Simulation summary

Formula; Space group; Theory; Refractive index extrapolated to infinite wavelength; ε∞; Refractive index at 589 nm; Static electronic birefringence; Birefringence at 589 nm; Energy at which direct absorption first reaches 1 per micrometre [eV]
SnBeN2; Pna21; r2SCAN shifted to the HSE06 gap; 2.38; 5.66; 2.50; 0.060; 0.075; 2.62